At the one-shot HSE06 on r2SCAN+rVV10 orbitals and geometries level, a free-standing (101) film of 8 cation layers cut from polar orthorhombic (Pca21) HfO2 (polar axis c, with 1 × (O replaced by 2 F) on each face per 36 Å² cell) (remark: not checked against measurements; includes the effect of the field from its faces' net charge; the bare film is only metastable; it may have no barrier to the lower form; only metastable) shows a surface reaction energy for HF on the bare film, per O swapped for 2 F with H2O eliminated (negative if downhill) of -3.244 eV.
At the LDA on r2SCAN+rVV10 geometries level, an unsupported 4-cation-layer (101) slab cleaved from ferroelectric o-ZrO2 (Pca21) (P along c, 1 F⁻ adsorbed on the P+ surface and 1 F substituting for O on the P− surface per 37 Å²) (remark: not checked against measurements; the bare film is only metastable) shows a per-pair energy of placing charges on the bare film's surfaces by reaction with HF and elimination of H2O (negative means energetically favourable) of -3.232 eV.
At the PBEsol on r2SCAN+rVV10 geometries level, an unsupported 8-cation-layer (011) slab cleaved from ferroelectric o-Hf0.5Zr0.5O2 (Pca21) (polar axis along c, alternating Hf and Zr planes, 2 H2O adsorbed on each surface and 1 H⁺ transferred from the positive to the negative surface per 37 Å² cell) (remark: not checked against measurements; the bare film is only metastable) shows a ΔE_ads per cell for H2O on the clean film (negative for exothermic adsorption) of -6.661 eV.
According to r2SCAN on r2SCAN+rVV10 geometries, a free-standing (001) film of 6 cation layers cut from θ (C2/m) Al2O3 (indexed on a 11.8 × 2.9 × 5.6 Å cell, 2×1 cell, with 1 NH3 taken up on each face per 34 Å² cell) (remark: not checked against measurements) has an E_ads per NH3 on the clean slab (negative if exothermic) of -1.800 eV.